Computed values

- monoclinic InAlTe<sub>3</sub> (space group Cc, no. 9): r2SCAN meta-GGA heat of formation -0.50 eV per atom
- LiSbSe2 (space group P-3m1): r2SCAN+D4 heat of formation -0.70 eV per atom
- Zr2PN (space group P63/mmc): r2SCAN+rVV10 heat of formation -1.71 eV per atom
- trigonal BiPoI (space group P-3m1, no. 164): rev-vdW-DF2 heat of formation -0.30 eV per atom
- trigonal NaLiZn<sub>2</sub>P<sub>2</sub> (space group P-3m1, no. 164): r2SCAN+rVV10 heat of formation -0.54 eV per atom
- orthorhombic ThVB<sub>4</sub> (space group Pbam, no. 55): r2SCAN meta-GGA heat of formation -0.72 eV per atom
- rhombohedral ThTaN<sub>3</sub> (space group R3c, no. 161): r2SCAN meta-GGA heat of formation -1.70 eV per atom
- PbFCl-type barium bromide fluoride: r2SCAN meta-GGA heat of formation -3.44 eV per atom
- Mg3Ir (space group P63/mmc): DFT (PBE) heat of formation -0.31 eV per atom
- Cs2K7O3I3 (space group P4/mmm): r2SCAN meta-GGA heat of formation -1.39 eV per atom
- K2PtAs2S6 (space group P-3): r2SCAN meta-GGA heat of formation -0.67 eV per atom
- In2Ta3S6 (space group Amm2): r2SCAN meta-GGA heat of formation -1.06 eV per atom